Calculated properties

Crystal	Case	Theory	Computed smallest direct gap [eV]
orthorhombic ZnSiN2	sheared by +6.75% between the [010] and [001] axes	HSE06@PBE	4.803